Simulation summary

Calculations on orthorhombic CuRb2Br3Cl (Amm2) with DFT (LDA) (remark: not the ground state) yield a largest spin moment on one atom of 0.000 μB.

Calculations on tetragonal Ti2Zr2GeSi (P4mm) with HISS yield an elastic constant C33 of 299.6 GPa, an elastic constant C44 of 96.30 GPa, a Poisson's ratio (Hill average) of 0.292, a longitudinal speed of sound in a polycrystal of 6.322 km/s, a transverse speed of sound in a polycrystal of 3.426 km/s and an elastic Debye temperature of 436.9 K.

With DFT-PBEsol, we obtain for K2SrSnTe4 (I-42m) (-1.5% uniaxial strain along [100]) (remark: doubtful) a static permittivity of 11.9.

With DFT-PBEsol, we obtain for ZnSc3Ru2 (P4/mmm) a resistivity at 300 K of 11.8 μΩ cm.

Calculations on Sc2Pd3Sn2 (R3m) with DFT-r2SCAN yield an energy of formation of -0.90 eV per atom.

Calculations on trigonal Al3Fe2 (P-3m1) with OFR2 yield a volume of 14.2 Å³ per atom.

Calculations on orthorhombic InAlMgS4 (P222) with PET-OMat-S (machine-learned potential) yield an elastic Debye temperature of 307.4 K.

Calculations on Zn2HgBiI3 (Pm) with DFT-PBEsol yield an energy of formation of -0.35 eV per atom.

With vdW-DF-cx, we obtain for orthorhombic Mo2WTaAs4 (Pmm2) (keeping the TaWMo2P4 lattice) a density of states within about 0.2 eV of the Fermi level of 0.455 states/eV per atom.

Calculations on Sn2PbGeSe2Te2 (Pm) (+1.6% biaxial strain in the (001) plane) with r²SCAN+rVV10 yield a volume of 30.0 Å³ per atom.

With DFT-r2SCAN, we obtain for tetragonal VGaO4 (I-4) (remark: doubtful: two programs disagree under PBEsol) a hole mass (harmonic mean over directions) of 5.197 m_e.

With DFT-PBEsol, we obtain for double perovskite TaLuBa2O6 an energy of formation of -3.27 eV per atom.

Calculations on Pt2CuAl (I4/mmm) with GAM yield a volume of 14.2 Å³ per atom.

Calculations on tetragonal Cu2MgSbS4 (I-42m) with PET-OMat-S (machine-learned potential) (remark: without LO-TO splitting) yield a top optical phonon of 336 cm⁻¹.

Calculations on cubic Ni5Ta (F-43m) (under uniaxial strain of +1.2% in the [111] direction) with HSEsol yield a density of states within about 0.2 eV of the Fermi level of 0.429 states/eV per atom, an energy relative to the unstrained cell of 1.103 meV/atom and a uniaxial stress, positive in tension of 3.209 GPa.

With DFT-HSE06, we obtain for orthorhombic BiLi2Rb4Sb (Amm2) a calculated band gap of 1.04 eV.

With r²SCAN+D3(BJ), we obtain for InAl2S3 (C2/m) a mean distance from S to its nearest neighbour of 2.289 Å.

With PET-MAD-S 1.6 (machine-learned potential), we obtain for monoclinic SnGeS4 (Pc) an energy of formation of -0.42 eV per atom.

Calculations on tetragonal CuScLaSi2 (I-4m2) with DFT (LDA) (remark: doubtful: it includes the strain energy of another functional's geometry) yield an energy of formation of -0.62 eV per atom.

Calculations on InAl2P3 (Imm2) with DFT-HSE06 yield a calculated smallest direct gap of 2.351 eV.

Calculations on Mg2Co3As (R-3m) with DFT-HSE06 (remark: doubtful: the run may have ended in a false, metastable or unconverged electronic or spin state) yield a net moment of 0.74 μB per atom.

Calculations on orthorhombic Ti2SnCaO6 (Amm2) with DFT (LDA) yield a bulk modulus of 100 GPa.

Calculations on tetragonal RuCrVTa (P4mm) with BEEF-vdW yield a density of states within about 0.2 eV of the Fermi level of 0.462 states/eV per atom and a mean Fermi velocity of 3.306 10⁵ m/s.

Calculations on Sn2Cd4SeTe5 (P3m1) with DFT (LDA) (remark: doubtful: it includes the strain energy of another functional's geometry) yield an energy of formation of -0.28 eV per atom.